{"formula": "Pd3Ni3Ag2AuIn6", "sg": "R3", "xc": "TM", "remark": "doubtful: it includes the strain energy of another functional's geometry", "formation energy [eV atom⁻¹]": -0.23}
{"formula": "SnGe2SSe2", "sg": "Imm2", "xc": "HSE", "remark": "doubtful: it includes the strain energy of another functional's geometry", "formation energy [eV atom⁻¹]": -0.21}
{"formula": "Hf4Co2NiPd", "sg": "Pmm2", "xc": "r²SCAN", "formation energy [eV atom⁻¹]": -0.45}
{"formula": "Pb3GeSe4", "sg": "R-3m", "xc": "rVV10", "formation energy [eV atom⁻¹]": -0.32}
{"formula": "HfAgSi2", "sg": "P4/nmm", "xc": "LAK", "remark": "doubtful: it includes the strain energy of another functional's geometry", "formation energy [eV atom⁻¹]": -0.10}
{"formula": "InSnP", "sg": "I4mm", "xc": "RPA@r2SCAN", "remark": "doubtful: it includes the strain energy of another functional's geometry", "formation energy [eV atom⁻¹]": 0.15}
{"formula": "Co4NiSi5", "sg": "P4/m", "xc": "r²SCAN", "remark": "doubtful: it includes the strain energy of another functional's geometry", "formation energy [eV atom⁻¹]": -0.30}
{"formula": "K2AgAuSe2", "sg": "P-6m2", "xc": "GGA-PBEsol", "formation energy [eV atom⁻¹]": -0.65}
{"formula": "BaPtSi", "sg": "P2_13", "xc": "PET-MAD-S 1.6 (machine-learned potential)", "formation energy [eV atom⁻¹]": -1.09}
{"formula": "MgHfO3", "sg": "P4mm", "xc": "r²SCAN", "remark": "doubtful: it includes the strain energy of another functional's geometry", "formation energy [eV atom⁻¹]": -3.06}
{"formula": "ZrNbGa4", "sg": "P6/mmm", "xc": "r²SCAN", "formation energy [eV atom⁻¹]": -0.28}
{"formula": "ordered MnGa0.25Al0.75", "sg": "Pmmm", "case": "FM state", "xc": "r2SCAN+rVV10", "remark": "doubtful: it includes the strain energy of another functional's geometry", "formation energy [eV atom⁻¹]": -0.31}
{"formula": "Li2PbSi", "sg": "F-43m", "xc": "PET-OMAD-S (machine-learned potential)", "formation energy [eV atom⁻¹]": 0.01}
{"formula": "Cs2RbCoO6", "sg": "Fm-3m", "xc": "GGA-PBEsol", "formation energy [eV atom⁻¹]": -0.76}
{"formula": "VO2 (vanadium dioxide)", "sg": "P2_1/c", "xc": "GGA-PBEsol", "formation energy [eV atom⁻¹]": -2.39, "expt.": "formation enthalpy -713.8 kJ/mol (monoclinic, 298 K)"}
{"formula": "Mg2CdGeO4", "sg": "Cm", "xc": "LDA", "remark": "doubtful: it includes the strain energy of another functional's geometry", "formation energy [eV atom⁻¹]": -1.72}
{"formula": "ZrNb2Si2C5", "sg": "P3m1", "case": "10% unlike-species pairs, P3m1 ordering", "xc": "PET-OMat-S (machine-learned potential)", "formation energy [eV atom⁻¹]": 0.02}
{"formula": "Cd2Hg3ZnS6", "sg": "Cm", "xc": "MACE-MPA-0+D3(BJ) (machine-learned potential)", "formation energy [eV atom⁻¹]": -0.46}
{"formula": "CaLaFe4Si4", "sg": "P4/mmm", "xc": "r²SCAN", "formation energy [eV atom⁻¹]": -0.33}
{"formula": "Sn6GePb5", "sg": "P3m1", "xc": "WC", "remark": "doubtful: it includes the strain energy of another functional's geometry", "formation energy [eV atom⁻¹]": 0.20}
{"formula": "Cd2TeCl2", "sg": "P-3m1", "xc": "r2SCAN+D3(BJ)", "formation energy [eV atom⁻¹]": -0.92}
{"formula": "B2Al2P3Sb", "sg": "Cm", "xc": "GGA-PBEsol", "formation energy [eV atom⁻¹]": -0.16}
{"formula": "Zr2GeAsTe2", "sg": "P-4m2", "xc": "LDA", "formation energy [eV atom⁻¹]": -0.93}
{"formula": "In2Al3PAs4", "sg": "Imm2", "xc": "GGA-PBEsol", "formation energy [eV atom⁻¹]": -0.34}
{"formula": "FePt6Au", "sg": "P4/mmm", "xc": "r2SCAN-L", "remark": "doubtful: it includes the strain energy of another functional's geometry", "formation energy [eV atom⁻¹]": -0.07}
{"formula": "Mo3W5", "sg": "Im-3m", "xc": "HSE", "formation energy [eV atom⁻¹]": 0.00}
{"formula": "Sc3O4Br", "sg": "P4/mmm", "xc": "GGA-PBEsol", "formation energy [eV atom⁻¹]": -3.18}
{"formula": "CO2", "sg": "Pa-3", "xc": "r2SCAN+D3(BJ)-ATM", "formation energy [eV atom⁻¹]": -1.41}
{"formula": "Sb4Se4TeS", "sg": "C2/m", "xc": "r2SCAN+rVV10", "formation energy [eV atom⁻¹]": -0.23}
{"formula": "MnPt6In", "sg": "P4/mmm", "xc": "SevenNet-0 (machine-learned potential)", "formation energy [eV atom⁻¹]": -0.35}
{"formula": "double perovskite strontium aluminum tantalate", "sg": "Fm-3m", "xc": "RPA@r2SCAN", "formation energy [eV atom⁻¹]": -3.39}
{"formula": "Li2CaAg2Bi2", "sg": "R-3m", "xc": "WC", "remark": "doubtful: it includes the strain energy of another functional's geometry", "formation energy [eV atom⁻¹]": -0.44}